First-principles data

According to rev-vdW-DF2, the reaction Ru(acac)2(CO)2* → Ru(acac)(CO)2* + acac* on Ru(10-15) precovered with 10.6 B per nm² (1.69 nm² cell, acac: acetylacetonate) (remark: the barrier may be too high, as the path starts above the reactants' lowest state; the surface itself rearranges; the search may have missed a lower arrangement of the layer; DFT didn't follow the whole path) has a TS Ru···O distance (bond cleavage) of 2.09 Å, a rigid-slab imaginary frequency at the first-order saddle point, given as a positive number of 13 cm^-1, a net Bader charge of the adsorbate at the transition state of -0.36 e and a zero-point energy contribution to the forward activation barrier of -0.04 eV.